TmPb2SbO6 (R-3) was studied in r2SCAN shifted to the HSE06 gap (remark: 4f levels left out), where its direct absorption onset at α = 1 μm⁻¹ equals 3.99 eV, its calculated absorption onset energy minus bandgap equals 0.00 eV, its direct absorption onset at α = 10 μm⁻¹ equals 4.45 eV, its direct absorption coefficient at 589 nm equals 0.00 per μm and its ideal solar cell efficiency for a 0.5 μm thick absorber with direct absorption only equals 0.0 %.